DFT results

1. amorphous multicomponent oxide with In, Ga and Zn cations in a mole ratio of 2:1:2, O atom (bonded to 1 In, 1 Ga and 2 Zn; 2.94 Å from the defect) at an O vacancy holding one H (charge -1; as H on metal; the missing O was bonded to 1 In, 1 Ga and 1 Zn; nearest metals Ga at 1.8 Å, Zn at 2.0 Å, In at 2.5 Å, Zn at 3.0 Å and Zn at 3.3 Å): LAK on r2SCAN geometries (remark: such values missed their lab check; a learned potential made the glass; it may ionize in a larger cell; metals trap two of the electrons, and in HSE06 such forms are almost never as stable as charge +1; includes a lasting rearrangement of the glass; the sign means little, as η is near 1) quadrupole coupling C_Q of ¹⁷O 2.04 MHz
2. a-InGaZnO$_4$ cooled at a rate of 3 × 10¹² K/s, O atom (bonded to 1 In and 2 Ga; 1.84 Å from the defect) at interstitial H (charge +1; as a hydroxyl; nearest metals Ga at 2.3 Å, Ga at 2.4 Å, In at 2.6 Å, Ga at 3.0 Å and Ga at 3.0 Å): r²SCAN (remark: such values missed their lab check; a learned potential made the glass) quadrupole coupling C_Q of ¹⁷O 5.04 MHz, field-gradient asymmetry η 0.04